DFT results

NpRh3Zn2 (space group P-3m1) by r2SCAN → calculated E_gap 0.0 eV